DFT results

Q: What does PBEsol give for Pt5Al [Cmmm]?
A: The lowest Γ-point phonon frequency excluding acoustic modes (imaginary reported as negative) is 90.39 cm-1.

Q: What does PET-MAD-S 1.6 (machine-learned potential) give for Fr2ThI6 [P-3m1]?
A: The lowest Γ-point phonon frequency excluding acoustic modes (imaginary reported as negative) is 13.16 cm-1.

Task: estimate the SevenNet-0 (machine-learned potential) result for SrNiSi [P2_13].
Answer: lowest Γ-point phonon frequency excluding acoustic modes (imaginary reported as negative) 67.53 cm-1

Task: estimate the EAM (force field) result for Ta8Au [I4/mmm].
Answer: lowest Γ-point phonon frequency excluding acoustic modes (imaginary reported as negative) 59.51 cm-1

Q: What does PBEsol give for TiVC [I-4m2]?
A: The lowest Γ-point phonon frequency excluding acoustic modes (imaginary reported as negative) is 199.4 cm-1.

Task: estimate the MACE-MPA-0 (machine-learned potential) result for TaNb3Mo [P-1].
Answer: lowest Γ-point phonon frequency excluding acoustic modes (imaginary reported as negative) 107.5 cm-1

Task: estimate the SevenNet-l3i5 (machine-learned potential) result for V3Ru4Ni [I4/mmm].
Answer: lowest Γ-point phonon frequency excluding acoustic modes (imaginary reported as negative) -51.38 cm-1

Task: estimate the PBEsol result for Na2ZrTeO6 [R-3].
Answer: lowest Γ-point phonon frequency excluding acoustic modes (imaginary reported as negative) 74.86 cm-1

Task: estimate the PET-OMAD-S+D3(BJ) (machine-learned potential) result for Mg3HfTi2N6 [C2/m].
Answer: lowest Γ-point phonon frequency excluding acoustic modes (imaginary reported as negative) 115.7 cm-1

Q: What does PET-OMat-S+D3(BJ) (machine-learned potential) give for BaCuBiTe3 [P2_1/m]?
A: The lowest Γ-point phonon frequency excluding acoustic modes (imaginary reported as negative) is 29.63 cm-1.

Q: What does PBEsol give for NiAuSn6 [C2/m]?
A: The lowest Γ-point phonon frequency excluding acoustic modes (imaginary reported as negative) is 32.88 cm-1.

Q: What does PBEsol give for ordered In0.5Al0.5As0.25Sb0.75 [P1]?
A: The lowest Γ-point phonon frequency excluding acoustic modes (imaginary reported as negative) is 33.68 cm-1.